Computed values

crystal; case; method; remark; result
clean (110) surface of tungsten; "HfCl4 adsorbed on a full inhibitor layer of butanethiol (bound by BuSH → C4H9* + S* + ½ H2; 2.7 per nm²), A = 1.48 nm², P = 10 Pa"; transition-state theory on rev-vdW-DF2//r2SCAN+rVV10; "not checked against measurements; with estimated vibrations"; log10 θ_mol,eq (fractional, non-reactive) at 250 °C -8.5
model SiOCH: methylated a-SiO2, 2.8 Si-CH3 nm⁻², 1.4 OH nm⁻²; Mo(CO)6 adsorbed, A = 1.45 nm², P = 10 Pa; transition-state theory on HSE06-D3(BJ)//r2SCAN+rVV10; "not checked against measurements; one patch of a glass that a learned potential made; the slab may have a lower form"; log10 θ_mol,eq (fractional, non-reactive) at 250 °C -7.0
bare (100) face of TiN; "tricarbonyl(trimethylenemethane)ruthenium adsorbed on a full inhibitor layer of HCOOH (bound by HCOOH → CHO2* + ½ H2; 5.6 per nm²), A = 1.78 nm², P = 10 Pa"; transition-state theory on r2SCAN+rVV10; "not checked against measurements; with estimated vibrations"; log10 θ_mol,eq (fractional, non-reactive) at 250 °C -9.0
amorphous Si3N4 film surface with NH2 and NH site densities of 4.3 and 4.3 nm⁻², respectively; "tetrakis(dimethylamido)hafnium adsorbed on a full inhibitor layer of methanesulfonic acid (bound by MeSO3H + NH2* → CH3SO3* + NH3; 3.4 per nm²), A = 1.16 nm², P = 10 Pa"; transition-state theory on optB88-vdW//r2SCAN+rVV10; "not checked against measurements; one patch of a glass that a learned potential made; the slab has a lower form; with estimated vibrations"; log10 θ_mol,eq (fractional, non-reactive) at 250 °C -10.2
clean (0001) surface of cobalt; "tetrakis(dimethylamido)hafnium adsorbed on a full inhibitor layer of acetylacetone (enol) (bound by Hacac → C5H7O2* + ½ H2; 2.7 per nm²), less one molecule per cell,, A = 1.47 nm², P = 10 Pa"; transition-state theory on optB88-vdW//r2SCAN+rVV10; "not checked against measurements; with estimated vibrations"; log10 θ_mol,eq (fractional, non-reactive) at 250 °C -12.4
a-HfO2 (6.7 OH/nm²); "MoO2Cl2 adsorbed on a full inhibitor layer of butylphosphonic acid (bound by BuPO3H2 + OH* → PC4H10O3* + H2O; 3.3 per nm²), A = 1.19 nm², P = 10 Pa"; transition-state theory on rev-vdW-DF2//r2SCAN+rVV10; "not checked against measurements; one patch of a glass that a learned potential made; the reference layer relaxed to a lower form; with estimated vibrations"; log10 θ_mol,eq (fractional, non-reactive) at 400 °C -10.5
a-Al2O3 (7.2 OH/nm²); "MoO2Cl2 adsorbed on a full inhibitor layer of benzotriazole (bound by benzotriazole + OH* → C6H4N3* + H2O; 3.6 per nm²), less one molecule per cell,, A = 1.11 nm², P = 10 Pa"; transition-state theory on HSE06-D3(BJ)//r2SCAN+rVV10; "not checked against measurements; one patch of a glass that a learned potential made; the slab has a lower form; with estimated vibrations"; log10 θ_mol,eq (fractional, non-reactive) at 400 °C -4.2
amorphous Ta2O5 with 4.7 OH per nm², carrying the product of MoCl5 → MoCl4* + Cl* (with one of the surface's O pulled off it and onto the Mo in the product's settled form); H2 adsorbed, 1.27 nm² cell, gas at 10 Pa; transition-state theory on HSE06-D3(BJ)//r2SCAN+rVV10; "not checked against measurements; one patch of a glass that a learned potential made; the precursor's own reaction is doubtful; the reference surface relaxed to a lower form; the slab has a lower form"; log10 θ_mol,eq (fractional, non-reactive) at 250 °C -7.0
clean (110) surface of molybdenum; "HfCl4 adsorbed on a full inhibitor layer of bis(dimethylamino)dimethylsilane (bound by SiMe2(NMe2)2 → SiC6H17N2* + ½ H2; 2.0 per nm²), less one molecule per cell,, A = 1.54 nm², P = 10 Pa"; transition-state theory on optB88-vdW//r2SCAN+rVV10; "not checked against measurements; with estimated vibrations"; log10 θ_mol,eq (fractional, non-reactive) at 250 °C 0.0
bare Ru(0001); "tricarbonyl(2,3-dimethylbutadiene)ruthenium adsorbed on a full inhibitor layer of (dimethylamino)trimethylsilane (bound by SiMe3(NMe2) → SiC5H14N* + ½ H2; 1.9 per nm²), less one molecule per cell,, 1.57 nm² cell, gas at 10 Pa"; transition-state theory on rev-vdW-DF2//r2SCAN+rVV10; "not checked against measurements; with estimated vibrations"; log10 θ_mol,eq (fractional, non-reactive) at 250 °C 0.0
clean (100) surface of copper; MoF6 adsorbed, A = 1.01 nm², P = 10 Pa; transition-state theory on optB88-vdW//r2SCAN+rVV10; not checked against measurements; log10 θ_mol,eq (fractional, non-reactive) at 250 °C 0.0